First-principles data

## PtCa4 in I41/amd, tetragonal
r²SCAN results
bulk elastic modulus: 28 GPa

## VCdNaO4 in Cmcm, orthorhombic
r²SCAN shifted to the HSE06 gap results
direct absorption onset at α = 1 μm⁻¹: 4.85 eV
computed absorption onset relative to the band gap: 0.49 eV
direct absorption onset at α = 10 μm⁻¹: 5.15 eV
absorption coefficient at 589 nm from direct transitions: 0.00 per μm
ideal PCE at 0.5 μm absorber thickness (direct transitions only): 0.0 %

## WLiP2O7 in P21, monoclinic
HSE06 results
maximum absolute site-projected moment within W spheres: 1.50 μB

## AuMnCs2Se4 in Amm2, orthorhombic
r²SCAN+rVV10 results
magnetic moment per atom: 0.00 μB/atom

## Sc5Si3 in I4/mcm, tetragonal
r²SCAN results
remark: metallic, and in good metals electrons carry most of the heat
Pugh's ductility index (B/G): 1.72
longitudinal sound velocity v_L: 6.93 km s⁻¹
v_t: 3.97 km s⁻¹
average sound velocity: 4.41 km s⁻¹
T_Debye: 487 K
minimum lattice thermal conductivity: 1.1 W/m-K

## CaRhAl4Si2 in P4/mmm
r²SCAN results
imaginary part of the interband dielectric function at 3 eV: 19
imaginary part of the interband dielectric function at 5 eV: 9.1

## Mn3MoV2B4 in Amm2, orthorhombic
r²SCAN results
bulk elastic modulus: 229 GPa

## ScKS4 in P4/nbm, tetragonal
r²SCAN results
electron effective mass m*: 0.86 m0

## Ta2FeSrN4 in Cmcm, orthorhombic
r²SCAN results
worst-axis ρ_0λ: 164 ×10⁻¹⁶ Ω m²

## CaY2Se4 in Cmcm
r²SCAN+rVV10 results
electron effective mass along the a axis: 0.28 m0
electron effective mass along b: 0.88 m0
electron m* (∥ c): 1.7 m0

## Al3Zn4AgCa2 in P-4m2, tetragonal
r²SCAN results
mean atomic volume: 19.5 A^3/atom

## Fe12Sm2P7 in P-6, hexagonal
r²SCAN results
net moment of the non-4f electrons: 0.00 μB per formula unit

## PtRbF6 in P-1, triclinic
r²SCAN results
spontaneous magnetization: 0.093 T

## Cu3PdLa2Ge4 in P-4m2, tetragonal
r²SCAN results
computed bandgap: 0.00 eV

## AcOF (actinium oxyfluoride) in R-3m, rhombohedral
r²SCAN results
n-type DOS effective mass: 0.39 m0
conduction band effective density of states N_c at room temperature: 6.2e+18 cm^-3
energy offset of the second conduction band from the first: 1.81 eV
valence-band hole effective mass: 2.1 m0
density of states effective mass of holes: 6.6 m0
VB effective density of states at room temperature: 4.2e+20 cm^-3

## In3PtPdSc3 in P-6, hexagonal
r²SCAN results
mean atomic volume: 20.3 A^3/atom

## Yb3SbBr3 in Pm-3m, cubic
r²SCAN+rVV10 results
imaginary part of the interband dielectric function at 0.5 eV: 13
imaginary part of the interband dielectric function at 0.75 eV: 6.7
imaginary part of the interband dielectric function at 1 eV: 4.2
imaginary part of the interband dielectric function at 1.25 eV: 3.0
imaginary part of the interband dielectric function at 1.5 eV: 2.2
imaginary part of the interband dielectric function at 2 eV: 2.2

## TiCr2Se6 in C2/m, monoclinic
r²SCAN+rVV10 results
minimum chromium–selenium bond distance d_min: 2.48 Å
minimum titanium–selenium bond distance d_min: 2.54 Å

## CrAl2Cl8 in Pca21, orthorhombic
r²SCAN+U+rVV10 results
mean net atomic charge of Al from Bader analysis: 2.46 e
mean net atomic charge of Cr from Bader analysis: 1.39 e
mean net atomic charge of Cl from Bader analysis: -0.79 e

## NiSr3Ba in Pm-3m, cubic
r²SCAN results
average imaginary part of the interband relative permittivity (800–2500 nm): 22

## Nb2PdSn in Immm
r²SCAN results
minimum Nb–Nb interatomic distance: 2.79 Å
minimum palladium–tin bond distance d_min: 2.79 Å

## MnCuLiCl4 in Imma, orthorhombic
r²SCAN+U results
largest local spin moment inside an integration sphere: 4.47 μB
relative energy of the lowest-lying non-altermagnetic spin structure (lowest altermagnet taken as zero): -2.1 meV per magnetic atom

## MgY3C in Pm-3m, cubic
r²SCAN results
real part of the dielectric function at 633 nm: 9.3
imaginary part of the dielectric constant at a wavelength of 633 nm: 14

## CoLiSe2 in P-3m1, trigonal
r²SCAN results
mean atomic volume: 16.6 A^3/atom